Calculated properties

Tl$_2$TiBr$_6$ (C2/m) by hybrid DFT (HSE06) → V/N 32.8 Å^3/atom
Ba$_2$H$_2$BrI (P4mm) by PET-MAD-S 1.6+D3(BJ) (machine-learned potential) → V/N 26.9 Å^3/atom
Ti2Te (P63/mmc) by r2SCAN+SOC → D(E) averaged from about 0.2 eV below to about 0.2 eV above E$_F$ 0.715 states/eV per atom
NbCo$_2$Cu (Fm$\bar{3}$m), +1.5% (001) biaxial strain, out-of-plane dimension fixed by DFT-PBEsol (remark: without LO-TO splitting) → highest phonon wavenumber at q = 0 (without LO–TO splitting) 237 cm⁻¹